Computed values

When Si on Hf's site next to W on Hf's site in monoclinic HfO2 (P21/c) (charge -1, spin 1/2, about C1 symmetry, nucleus: Hf with 7 O at 2.05 to 2.26 Å, 3.37 Å from the atom with the most spin) is calculated with HSE06 (remark: hardly checked against measurements for such a metal; may be spin-contaminated; the isotropic part lacks core polarization), the principal ¹⁷⁷Hf hyperfine value (smallest in size) is 25.1 MHz, the principal ¹⁷⁷Hf hyperfine value (middle in size) is 26.6 MHz and the principal ¹⁷⁷Hf hyperfine value (largest in size) is 27.9 MHz.
We ran DD-r²SCAN on F on O's site next to Hf on Si's site in alpha-quartz SiO2 (P3221) (in its lowest form at each charge) (remark: not checked against measurements) and found that its relaxation volume (charge -1, Fermi level at the valence band top) is 32.1 Å³, its relaxation volume (charge -1, Fermi level at the conduction band bottom) is 11.4 Å³, its slope of the formation energy with tensile biaxial strain in the (001) plane (charge -1, Fermi level at the valence band top) is -142 meV/%, its slope of the formation energy with tensile strain under uniaxial stress along [100] (charge -1, Fermi level at the valence band top, minimum over orientations) is -119 meV/% and its slope of the formation energy with tensile strain under uniaxial stress along [100] (charge -1, Fermi level at the valence band top, maximum over orientations) is -1 meV/%.
We ran DD-r²SCAN on a vacancy of Si next to interstitial F in 4H-SiC (P63mc) (on the hexagonal site of Si, net spin 0 μB at charge +1 and 1 μB at charge 0) (remark: the same atoms are lower as another defect; the spin is unsure) and found that its mass-weighted displacement ΔQ between the charge states (+1/0) is 1.17 amu^½ Å and its largest displacement of an atom between the charge states (+1/0) is 0.20 Å.
We ran G0W0@ωB97X-D3(BJ)//ωB97X-D3(BJ) on gaseous Cu(acac)(py) (name: (acetylacetonato)(pyridine)copper) (remark: not checked against measurements) and found that its binding energy of occupied level 13 (counted from the highest, with levels of like energy grouped) is 13.0 eV, its binding energy of occupied level 14 (counted from the highest, with levels of like energy grouped) is 13.6 eV, its binding energy of occupied level 15 (counted from the highest, with levels of like energy grouped) is 13.6 eV, its binding energy of occupied level 16 (counted from the highest, with levels of like energy grouped) is 13.8 eV, its binding energy of occupied level 17 (counted from the highest, with levels of like energy grouped) is 14.4 eV and its binding energy of occupied level 18 (counted from the highest, with levels of like energy grouped) is 15.2 eV.
When aqueous F⁻ etching of the Si-N bond in the SiF2-NH segment of the cyclic silicon nitride model cluster SiF2NH(SiH2NH) (3 additional explicit water molecules, 1 M etchant, associative mechanism) is calculated with LC-ωPBE-D3(BJ)/SMD//B3LYP-D4 (remark: this method missed its lab check; no saddle was found, so a constrained structure stands in for it), the Gibbs energy of the third transition state relative to the separated reactants (Si-N breaks, 25 °C) is 8.9 kJ/mol.
When Al on C's site next to Be on C's site in C (Fd-3m) (charge +1, spin 1, about C3v symmetry) is calculated with DD-PBE0 on HSE06 geometries, the net spin on all the Al atoms is 0.09 electrons, the net spin on all the Be atoms is 0.02 electrons and the net spin on all the C atoms is 1.89 electrons.
We ran r²SCAN+rVV10 on copper (100) surface, bare before adsorption, with 7.9 × 10¹⁴ S atoms/cm² adsorbed (in-plane supercell area: 1.01 nm2) (remark: from a provisional projection) and found that its mean ICOHP of the intact back bonds to Cu before the modification (surface Cu bonded to 2 S of the added atoms) is -0.91 eV and its mean ICOHP of the intact back bonds to Cu after the modification (surface Cu bonded to 2 S of the added atoms) is -0.73 eV.
When the band of the symmetric C-H stretch of CH2 bonded to C and three Ru (one mode per cell) at the reacting site after the step ZnEt* → Zn* + Et* (earlier: ZnEt2 dissociates at its bond to Et) on bare Ru(0001) surface (slab model with a cell area of 1.0 nm²) is calculated with rev-vdW-DF2 (remark: not checked against measurements; the product may have lower forms), the infrared intensity (per cell, field normal to the surface) is 1.2 km/mol.
When Ru at the Σ3(112)[1-10] symmetric tilt GB in fcc Rh (occupying Rh lattice sites, 1.41 solutes per nm²) is calculated with r2SCAN (remark: the solute's site lies off the boundary plane), the shortest Ru-Rh distance is 2.63 Å, the Bader charge of the Ru solute is 0.23 e and the expansion normal to the boundary, relative to the clean one is -0.01 Å.
We ran ωB97M-V/C-PCM//B3LYP-D4 on Si–N bond cleavage in Si(NH2)2(OH)-N(SiH3)2 (a silicon nitride cluster model) by HF2⁻ with NH4⁺ in aqueous solution (explicit solvation by 3 extra waters, 1 molar etchant in preassociated form, associative channel, distinct from the lowest channel identified) (remark: this method missed its lab check; ωB97M-V's Si-N barriers are far below those from measured etch rates) and found that its Gibbs energy barrier at 25 °C (largest rise from the reactants or any minimum reached first) is 94.7 kJ/mol.
We ran HSE06 on chromium on a lattice site in germanium-I (at the measured lattice, charge 0, spin 1, about Td symmetry, nucleus: Ge with 4 Ge at 2.44 to 2.45 Å, 4.01 Å from the atom with the most spin, mean of 12 alike) (remark: may be spin-contaminated; the isotropic part lacks core polarization) and found that its isotropic ⁷³Ge hyperfine coupling a is -2.49 MHz and its axial ⁷³Ge hyperfine coupling b (A∥ = a + 2b) is 0.48 MHz.
We ran r2SCAN on a Ga atom (bonded to 4 O; 2.51 Å from the defect) at interstitial H (charge +1; as a hydroxyl; nearest metals Ga at 2.5 Å, In at 2.6 Å, Zn at 2.7 Å, In at 2.8 Å and Ga at 2.8 Å) in In-Ga-Zn oxide (amorphous, 2:3:1 metal atomic ratio) (remark: such values missed their lab check; a learned potential made the glass) and found that its quadrupole coupling C_Q of ⁷¹Ga is 24.3 MHz and its field-gradient asymmetry η is 0.57.
When the etch step CH3Cl(g) → CH3 (on 1 Ir) + Cl (on 3 Ir) (CH3Cl breaking its C-Cl bond) on bare Ir(111) (1.02 nm² cell) is calculated with r²SCAN+rVV10, the Bader charge of the reacting C atom at the transition state is -0.10 e and the Bader charge of the reacting Cl atom at the transition state is -0.32 e.
We ran r²SCAN+rVV10//rev-vdW-DF2 on C2H5-precovered (5.7 nm⁻²), Al-terminated Al3Ti(110) with adsorbed TiBr4 (periodic surface cell of 1.4 square nanometres) (remark: the same calculation in rev-vdW-DF2 missed its lab check on clean surfaces; may include the slab's own magnetism; the program warned about an electronic state; it binds differently on the clean surface) and found that its change in adsorption energy from the clean surface (positive if weaker) is 2.06 eV.
We ran r2SCAN on the calcium-silicon pair (Ca_Ga–Si_Ga) in wurtzite gallium mononitride (charge 0, C1 symmetry, local vibrational mode: the 7th highest of 9, in a phonon gap) (remark: its lab check passed, but had no case like this) and found that its harmonic wavenumber is 413 cm-1 and its harmonic wavenumber (³⁰Si in place of ²⁸Si at the defect's Si) is 407 cm-1.
We ran r²SCAN+rVV10 on PH3 adsorbed on bare α-Al2O3(1-102) (coverage 0.82 per nm², intact) and found that its net Bader charge on the adsorbate is 0.02 e and its vacuum level shift on adsorption is -0.56 eV.
We ran ωB97M-V/SMD//B3LYP-D4 on the aqueous cleavage of the Si-N bond of Si(NH2)(OH)2-NHSiH3 (a cluster model of silicon nitride) by OH⁻ with N(CH3)4⁺ (3 further explicit waters, etchant at 1 mol/L, its parts already together, associative path) (remark: this method missed its lab check) and found that its electronic energy of the product complex relative to the separated reactants is -103.9 kJ/mol.
We ran LAK on r²SCAN geometries on an O atom (bonded to 3 In and 1 Zn; 3.95 Å from the defect) at interstitial H (charge +1; as a hydroxyl; nearest metals Zn at 2.6 Å, Ga at 2.8 Å, In at 2.8 Å, In at 2.8 Å and Ga at 2.9 Å) in In-Ga-Zn oxide (amorphous, 2:1:3 metal atomic ratio) (remark: such values missed their lab check; a learned potential made the glass; includes a lasting rearrangement of the glass) and found that its quadrupole coupling C_Q of ¹⁷O is 2.73 MHz.
When the reaction Al-O + NH3 → Al-NH2 + H-O of one molecule with one Al-O bond in Al3O3N in the amorphous state (at one 1.78 Å bond picked for a low transition state and for a low product, with the attacked Al bonded to 4 O and 1 N, and the leaving O to 3 Al at angles of 131° and 134° to the bond, with the molecule beside it, before it reacts) is calculated with r²SCAN+rVV10 (remark: a learned potential made the glass; other bonds change too), the distance from the attacked Al to the leaving O is 1.78 Å, the distance from the attacked Al to the molecule's N is 2.85 Å, the distance from the molecule's N to the transferred H is 1.03 Å and the distance from the leaving O to the transferred H is 2.31 Å.
When an S atom (in F2S; bonded to 2 F, and to 3 Co of the surface) of reacted SF4 (split into F2S (on Co) and 2 × F (on Co)) on pristine Co(0001) (at a coverage of 1.19/nm²) is calculated with r²SCAN+rVV10 (remark: other products may be lower), the bond length S-F is 1.65 Å, the shortest bond length S-Co (to the surface) is 2.06 Å, the longest bond length S-Co (to the surface) is 2.68 Å and the height above the adsorbate-free surface's top heavy atom is 1.7 Å.
When a free-standing 0.92 nm diameter [100] nanowire of tetragonal Ru2Al3 (No. 139) (15 atoms/cell, cell formula Al9Ru6, 300 K, I ∥ wire axis) is calculated with RPBE on rescaled r²SCAN geometries (remark: not checked against measurements), the ballistic conductance (Fermi level shifted by -0.2 eV) is 7.70 G₀, the ballistic conductance (Fermi level shifted by -0.1 eV) is 6.42 G₀, the ballistic conductance (Fermi level shifted by +0.1 eV) is 6.86 G₀ and the ballistic conductance (Fermi level shifted by +0.2 eV) is 6.10 G₀.
When the selenium-tellurium pair (Se_Si–Te_Si) in diamond cubic elemental silicon (total magnetic moment 1 μB for q = +1 and 0 μB for q = 0) is calculated with r2SCAN (remark: depends on the cell's size), the mass-weighted displacement ΔQ between the charge states (+1/0) is 0.70 amu^½ Å and the largest displacement of an atom between the charge states (+1/0) is 0.05 Å.
When an O atom (bonded to 3 Ga at 1.84 to 1.89 Å) in In-Ga-Zn oxide (amorphous, 1:4:1 metal atomic ratio) (non-defective cell, melt-quench realization 6) is calculated with HSE06 on r²SCAN geometries (remark: such values missed their lab check; a learned potential made the glass), the quadrupole coupling C_Q of ¹⁷O is 6.02 MHz.
We ran r2SCAN on an O atom (bonded to 4 In; 2.71 Å from the defect) at an O vacancy holding two H (charge 0; as two H on metals; the missing O was bonded to 3 In; nearest metals In at 1.8 Å, In at 2.2 Å, In at 2.3 Å, In at 3.1 Å and In at 3.3 Å) in amorphous indium zinc oxide with an atomic In:Zn ratio of 5:1 (remark: not checked against measurements; a learned potential made the glass; includes a lasting rearrangement of the glass; with the core hole its sign may differ) and found that its initial-state O 1s binding-energy shift (relative to its element's mean in the defect-free film) is 0.27 eV and its initial-state O 1s binding-energy shift (relative to the same atom without the defect) is 0.25 eV.